formula	system	theory	remark	smallest of the three pseudocubic lattice parameters [angstrom]	intermediate axis length of the pseudocubic unit cell [angstrom]	long-axis lattice parameter of the pseudocubic cell [angstrom]
monoclinic (P21/c) ZrO2	clamped to the polar phase's (001) plane at +3% biaxial strain, in its own lowest orientation	LDA	not checked against measurements	5.067	5.167	5.370